Compound & Symmetry & Case & expt. & Method & Remark & Result \\
\hline
ordered GaSe$_{0.5}$S$_{0.5}$ & - & neutral S-on-Se antisite in a sheet, 36-atom cell, from the pure elements & - & PBE & - & defect formation energy -0.18 eV \\
LiNbO3 & - & (0001) film, about 9 Å thick, with Na for the outermost Li & - & LDA & - & CBM depth below vacuum 1.16 eV \\
CoO$_{2}$Pd delafossite & - & - & - & LDA & - & V/N 9.8 A^3/atom \\
CoHfNiSi$_{2}$ & C2/m & - & - & LDA & - & average DOS within approximately ±0.4 eV of the Fermi level 0.626 states/eV per atom \\
In$_{4}$SSe$_{2}$Te & R3m & neutral S-on-In antisite (site 1 of 4), 32-atom cell & - & PBE+D3(BJ) & - & theoretical widest gap in the density of states around E$_{F}$ 0.321 eV; theoretical E$_{LUMO}$ − E$_{HOMO}$ 0.000 eV \\
CdLi$_{2}$Pd & Fm$\bar{3}$m & neutral Pd-site vacancy, 32-atom cell & - & PBEsol & - & average DOS within approximately ±0.4 eV of the Fermi level 0.336 states/eV per atom \\
B$_{6}$La & Pm$\bar{3}$m & Sr on the La site, 1 in 4 & - & PBEsol & - & average DOS within approximately ±0.4 eV of the Fermi level 0.116 states/eV per atom \\
α-quartz O$_{2}$Si & P3$_{2}$21 & (0001) face, 9.1 Å film & O2Si (quartz, P3121): mean surface energy 0.78 J/m² (powder) & LAK & doubtful: it includes the strain energy of another functional's geometry & E$_{surf}$ 2.61 J/m2 \\
CdO$_{6}$Ta$_{2}$ & C2/m & - & - & PBEsol & - & average nearest-neighbor distance around Ta (CN = 4) 1.915 Å \\
2H-SSeW & - & sheet, 2 layers & - & r2SCAN+D3(BJ) & doubtful & E$_{vac}$ − E$_{VBM}$ 5.84 eV \\
Zr & - & (0001) film, about 8 Å thick, with Ta for the outermost Zr & - & PBE & - & average DOS within approximately ±0.2 eV of the Fermi level 1.636 states/eV per atom \\
ordered W$_{0.5}$Mo$_{0.5}$O$_{3}$ & P4mm & - & - & PBE & - & a 5.312 Å \\
MnNiTe$_{2}$ & R$\bar{3}$m & (11$\bar{2}$0) face, 7.6 Å film & - & PBEsol & - & average DOS within approximately ±0.2 eV of the Fermi level 0.704 states/eV per atom; electron spin polarization in an energy window around E$_{F}$ 14.85 %; maximum site-projected spin moment 3.963 μ_B \\
tetragonal AgInSe$_{2}$ & - & (110) face, 13.1 Å film & - & HSEsol & - & E$_{vac}$ − E$_{VBM}$ 6.22 eV \\
Ga2Al3P2As3 & R3m & - & - & PET-OMAD-S+D3(BJ) (machine-learned potential) & - & V/N 21.2 A^3/atom \\
CdCl$_{4}$Mn & C2/m & - & - & rev-vdW-DF2 & doubtful & electron band mass 2.08 m_e \\